Q: What does optB86b-vdW give for intermetallic Mg$_4$CuGa (space group I422)?
A: The average DOS within approximately ±0.2 eV of the Fermi level is 0.382 states/eV per atom.

Q: What does r2SCAN give for intermetallic TaTi$_2$Mo$_5$ (space group I4/mmm)?
A: The average DOS within approximately ±0.2 eV of the Fermi level is 1.073 states/eV per atom.

Q: What does PBEsol give for calcium cadmium arsenide (CaCd$_2$As$_2$) (space group I4/mmm) (using the CaAg$_2$As$_2$ cell parameters)?
A: The average DOS within approximately ±0.2 eV of the Fermi level is 0.216 states/eV per atom, the Drude ħω_p (rms average over x, y and z) is 4.288 eV, the unscreened plasma energy in the basal plane is 2.907 eV, the ħω_p,c is 6.185 eV, the product of resistivity and electron mean free path, averaged over directions is 23.98 10⁻¹⁶ Ω m² and the in-plane ρλ product is 40.72 10⁻¹⁶ Ω m².

Q: What does BEEF-vdW give for intermetallic RuNiCu (space group P4mm) (using the CoNiCu cell parameters)?
A: The average DOS within approximately ±0.2 eV of the Fermi level is 1.164 states/eV per atom.

Q: What does r2SCAN+D3(BJ)+SOC give for zirconium telluride (ZrTe$_2$) (space group R$\bar{3}$m)?
A: The average DOS within approximately ±0.2 eV of the Fermi level is 0.240 states/eV per atom and the mean Fermi speed is 4.464 10⁵ m/s.

Task: estimate the HSE06 result for intermetallic BaCu$_2$Ga (space group R$\bar{3}$m).
Answer: average DOS within approximately ±0.2 eV of the Fermi level 0.421 states/eV per atom and mean Fermi speed 6.803 10⁵ m/s

Task: estimate the TM result for ZrNb2Se4Te2 (space group P3m1).
Answer: average DOS within approximately ±0.2 eV of the Fermi level 0.610 states/eV per atom

Task: estimate the HISS result for indium antimonide (InSb) (space group I4/m) (using the InBi cell parameters) (remark: doubtful).
Answer: average DOS within approximately ±0.2 eV of the Fermi level 0.454 states/eV per atom